Crystal; Space group; Case; Method; Result
cubic CdV₃N; Pm3̄m; lattice parameters set to Ni₃CdN values; GGA-PBE; near-Fermi-level density of states (DOS, window half-width ≈ 0.2 eV) 1.191 states/eV per atom
tetragonal MoTi₂CN₂; I4mm; -; r2SCAN meta-GGA; "near-Fermi-level density of states (DOS, window half-width ≈ 0.2 eV) 0.422 states/eV per atom; Drude ħω_p (rms average over x, y and z) 6.248 eV; in-plane Drude plasma frequency 7.468 eV; intraband plasma energy for polarisation parallel to the c axis 2.359 eV; direction-averaged resistivity scaling figure of merit (ρ0λ) 7.920 10⁻¹⁶ Ω m²; in-plane ρλ product 5.696 10⁻¹⁶ Ω m²"